PBEsol ΔSCF on r2SCAN+rVV10 geometries predicts that a C atom (in a molecule with no bond to the surface; bonded to 3 H and N; one of 6 alike) of intact adsorbed ZrCp(NMe2)3 on non-crystalline SiO2 carrying 4.1 Si-CH3 terminations per nm² of surface (coverage 0.69 per nm²) (remark: not checked against measurements; one small patch, and a learned potential made the glass) has a XPS chemical shift of C 1s relative to carbon bonded to 3 H and N in gaseous cyclopentadienyl tris(dimethylamino)zirconium of -0.90 eV.